Computed values

Compound  Case  Functional  Remark  Result
a-SiO$_2$ at a surface coverage of 4.1 OH/nm²  reaction O-H* + O-Nb(OEt)4* → (O)2Nb(OEt)3* + EtOH (later ligand exchange; following O-H* + Nb(OEt)5 → O-Nb(OEt)4* + EtOH; the grafted Nb is bonded to one O and one OH of the surface), cell area 1.45 nm²  HSE06-D3(BJ)//r²SCAN+rVV10 with a ωB97M-V cluster correction  r2SCAN+rVV10 missed its lab check on barriers; one patch of a glass that a learned potential made  E$_a$ 0.41 eV; back-reaction barrier from the surface-bound products 1.02 eV; overall barrier E$_b$ (biggest climb from any state to a downstream state, up to and including desorption) 1.42 eV
OH/H-terminated Ge(100)-(2×1), one of each per dimer, with all OH groups on the same side of the dimer row  reaction O-H* + Ti(NMe2)4 → O-Ti(NMe2)3* + HNMe2 (first ligand exchange), 1.28 nm² supercell  rev-vdW-DF2//r²SCAN+rVV10  r2SCAN+rVV10 missed its lab check on barriers; a lower path may exist  activation energy from the adsorbed state 0.06 eV; ΔE$_{TS}$ with reactants at infinite separation as reference -0.84 eV; reverse barrier height with respect to the products in their adsorbed state 0.52 eV; max(E$_j$ − E$_i$) over all states i and later states j of the reaction path, including the desorbed state 0.07 eV
(0001) surface of α-Al$_2$O$_3$, hydroxylated with 15.3 bridging OH per nm²  reaction O-H* + B(OiPr)3 → O-B(OiPr)2* + iPrOH (first ligand exchange), cell area 1.37 nm²  HSE06-D3(BJ)//r²SCAN+rVV10  r2SCAN+rVV10 missed its lab check on barriers; a higher saddle may lie on the way; a lower path may exist  activation energy from the adsorbed state 1.40 eV; saddle-point energy relative to the reactant asymptote 0.39 eV; back-reaction barrier from the surface-bound products 1.33 eV; overall barrier E$_b$ (biggest climb from any state to a downstream state, up to and including desorption) 1.40 eV
clean diamond(100)-(2×1) surface with symmetric dimers  etch step XeF2(g) → F (on 1 C) + XeF (on 1 C) (XeF2 breaking its Xe-F bond), cell area 1.01 nm²  RPBE//r²SCAN+rVV10  not checked against measurements; its electronic state is in doubt; r2SCAN+rVV10's magnetism here may be an artefact  activation energy from the adsorbed state -0.05 eV; saddle-point energy relative to the separated-reactant asymptote 0.16 eV; activation energy of the reverse reaction 1.77 eV; largest energy rise from any state to a later one on the reaction profile (overall barrier) 0.21 eV
5-coordinate surface site on α-AlF$_3$(01$\bar{1}$2)  ligand transfer F* + HCl → Cl* + HF, which hands Cl to a top Al atom (originally bonded to 5 F), 1.92 nm² supercell  HSE06-D3(BJ)//r²SCAN+rVV10  r2SCAN+rVV10 missed its lab check on barriers; no saddle was found; the ligand ends on another atom  activation energy from the adsorbed state 1.24 eV
Si0.5Ge0.5(100)-(2×1), with one H on each dimer atom  etch step (*Ge)2(*SiH)Ge• + NF3(g) → (*Ge)2(*SiH)GeF + NF2(g) (the dangling bond taking F from NF3), 1.22 nm² cell  r²SCAN+rVV10  this method missed its lab check on barriers; one random arrangement of the alloy; semilocal DFT tends to lower or remove radicals' barriers  activation energy from the adsorbed state 0.16 eV; saddle-point energy relative to the separated-reactant asymptote -0.01 eV; energy barrier for the back reaction from the adsorbed product complex 2.49 eV; max(E$_{later}$ − E$_{earlier}$) over all pairs of states on the reaction pathway, desorption included 0.21 eV
fluorinated monoclinic ZrO2(-111), with 18.0 F per nm²  ligand transfer F* + TiCl4 → Cl* + TiFCl3, which hands Cl to a top Zr atom (originally bonded to 5 F and 3 O; already with 2 Cl in place of as many F), 1.33 nm² cell  r²SCAN+rVV10  this method missed its lab check on barriers; a ligand has nearly transferred in the adsorbed state; a lower path may exist; other bonds change too; the products lie above the transition state; the saddle covers only part of the step; the starting surface has a lower form; the surface is metastable, as it has a lower form  activation energy from the adsorbed state 0.18 eV
silicon (amorphous, hydrogenated, 10 at.% H, cell formula H$_{12}$Si$_{108}$)  reaction Si-H + NH3 → Si-NH2 + H2 of one molecule with one Si-H bond, avg. over 3 typical bond sites  rev-vdW-DF2 on r²SCAN+rVV10 geometries  barely checked against measurements; a learned potential made the glass; probably about 0.2 eV too low, to judge by coupled cluster on molecules; counts from a state in which the molecule or bond has already parted; at some sites the molecule is no longer intact at the start; at some sites it includes the molecule's move from another atom, where it may react more easily  E$_a$ (from the molecule's lowest state next to the bond) 0.75 eV
β-Si$_3$N$_4$(0001) at surface densities of 6.0 Cl nm⁻² and 6.0 NH nm⁻²  etch step (*N)2(*NH)SiCl + HCl(g) → (*N)(*NH)SiCl2 + *NH (HCl breaking the Si-N back bond (to *N)), cell area 1.50 nm²  HSE06-D3(BJ)//r²SCAN+rVV10 with a ωB97M-V cluster correction  r2SCAN+rVV10 missed its lab check on barriers; a higher saddle may lie on the way; the saddle covers only a later part of the step; the saddle may be that of another motion  activation energy from the adsorbed state 2.76 eV; saddle-point energy relative to the separated-reactant asymptote 2.61 eV
AlN(11$\bar{2}$0) slab, otherwise clean  reaction Cl* + H* → HCl(g) (recombinative desorption) at two bonded surface atoms (Al-Cl and N-H), cell area 1.07 nm²  r²SCAN+rVV10  this method missed its lab check on barriers; a lower path may exist; no saddle was found  E$_a$ 2.67 eV
hydroxylated m-HfO$_2$($\bar{1}$11) (2.3 terminal OH nm⁻², 2.3 bridging OH nm⁻²)  reaction O-H* + ZrCp(NMe2)3 → O-Zr(C5H5)(NMe2)2* + HNMe2 (first ligand exchange), 1.31 nm² supercell  r²SCAN+rVV10  this method missed its lab check on barriers; no saddle was found; the barrier from the intact adsorbed state is unknown  ΔE‡ (from the start of the path) 0.00 eV
amorphous SiBCN with 8% H (modelled as Si28B24N54C8H10)  reaction Si-C + CH3OH → Si-OCH3 + H-C of one molecule with one Si-C bond, at one 1.9 Å bond picked as typical, with the attacked Si bonded to 2 N and 2 C, and the leaving C to 2 B and 2 Si at angles of 95°, 115° and 130° to the bond  r²SCAN on r²SCAN+rVV10 geometries  barely checked against measurements; the glass is a bond-switching model; other bonds change too; this glass's gap and easiest reactions may be those of defects; probably about 0.2 eV too low, to judge by coupled cluster on molecules; includes the molecule's move from another atom, where it may react more easily; the attacked bond doesn't fully break  E$_a$ (from the molecule's lowest state next to the bond) 2.62 eV
LaF$_3$ (0001)  ligand transfer F* + BF2Cl → Cl* + BF3, which hands Cl to a top La atom (originally bonded to 9 F), 1.33 nm² supercell  r²SCAN+rVV10  this method missed its lab check on barriers; a higher saddle may lie on the way; a lower path may exist  activation energy from the adsorbed state 0.33 eV; saddle-point energy relative to the separated reactants -1.05 eV; energy barrier of the back reaction from the adsorbed products 0.22 eV
GaN(10-10), with one NH2 on each top Ga and one H on each top N  reaction N-H* + InMe3 → N-InMe2* + CH4 (first ligand exchange), 0.99 nm² cell  HSE06-D3(BJ)//r²SCAN+rVV10  r2SCAN+rVV10 missed its lab check on barriers; a lower path may exist  activation energy from the adsorbed state 1.46 eV; saddle-point energy relative to the reactant asymptote 0.26 eV; back-reaction barrier from the surface-bound products 1.69 eV; overall barrier E$_b$ (biggest climb from any state to a downstream state, up to and including desorption) 1.46 eV
otherwise clean Si(001)-2×1  reaction SiHCl2* → SiCl2* + H* (decomposition of an adsorbed fragment; the group's H moves to a surface Si atom that is three or more bonds from its site, and its Si atom bonds to a surface Si atom that is bonded to its site) at neighbouring atoms of two dimers in one row (Si-SiHCl2 and Si-H), 2.36 nm² cell  rev-vdW-DF2//r²SCAN+rVV10  r2SCAN+rVV10 missed its lab check on barriers; a lower path may exist; the reference surface isn't in its lowest form; the reference surface relaxed to a lower form  activation energy E$_a$ 0.89 eV; reverse reaction barrier 1.65 eV
otherwise Cl-covered Ge(001)-2×1  reaction Br* + H* → HBr(g) (recombinative desorption) at the two atoms of one dimer (Ge-Br and Sn-H), 2.56 nm² cell  RPBE//r²SCAN+rVV10  r2SCAN+rVV10 missed its lab check on barriers  activation energy E$_a$ 1.04 eV; reverse barrier height with respect to the products in their adsorbed state 0.29 eV; max(E$_j$ − E$_i$) over all states i and later states j of the reaction path, including the desorbed state 1.04 eV